First-principles data

NaLiWF6 (C2/c) was studied in r2SCAN+U, where its energy above the convex hull equals 18 meV per atom and its mass per unit volume equals 4.71 g cm⁻³.
Within r2SCAN+rVV10 shifted to the HSE06 gap, ScHgCsCl₆ (P312) is found to have a lowest photon energy with direct absorption coefficient α_dir ≥ 1 μm⁻¹ of 4.13 eV, a computed E_onset − Eg of 0.06 eV, a lowest photon energy with direct absorption coefficient α_dir ≥ 10 μm⁻¹ of 4.87 eV, a direct optical absorption coefficient α at λ = 589 nm of 0.00 per μm and a maximum theoretical PV efficiency for a 0.5-micrometer-thick absorber (direct absorption only) of 0.0 %.
Within r²SCAN, ZnPtNiSc (F-43m) is found to have a computed E_gap with SO coupling of 0.00 eV.
LaBa₄S₅ (I4/m) was studied in r2SCAN+rVV10, where its bulk modulus K equals 53 GPa.
La5Ga2Te2 (Cmce) was studied in r2SCAN+rVV10, where its average Bader charge of La equals 1.24 e, its average Bader charge of Ga equals -1.66 e and its average Bader charge of Te equals -1.43 e.
CoFeZrSc (F-43m) was studied in r²SCAN, where its Sc 3d partial density of states at the Fermi level per eV per Sc atom equals 0.19, its Zr 4d partial density of states at the Fermi level per eV per Zr atom equals 0.27, its Fe 3d partial density of states at the Fermi level per eV per Fe atom equals 0.38 and its Co 3d partial density of states at the Fermi level per eV per Co atom equals 0.12.
Ta₄C₃ (R3m) was studied in r²SCAN, where its CIE 1976 lightness equals 78, its CIELAB red-green coordinate a* equals 3, its CIE b* equals 6 and its colour coordinate C* (CIELAB) equals 7.
Within r2SCAN+rVV10, Pb₂Ba₆NF (Fm-3m) is found to have a volume of 33.5 Å³/atom.
Within r²SCAN, CuThAsO (P4/nmm) is found to have an average Bader charge of Th of 2.41 e, an average Bader charge of Cu of 0.14 e, an average Bader charge of As of -1.17 e and an average Bader charge of O of -1.38 e.
Within r²SCAN, Li2CeO3 (Cmmm) is found to have a ΔE(VB1–VB2) of 0.02 eV.
Within r²SCAN, Ba3In8Al3 (C2/m) is found to have an ε′(633 nm) of -8.3 and an imaginary relative permittivity (2nk) at 633 nm of 25.
MnKP₄O₁₂ (C2/m) was studied in r2SCAN+U, where its effective electron mass at 13° to the [10−1] direction equals 33 m0.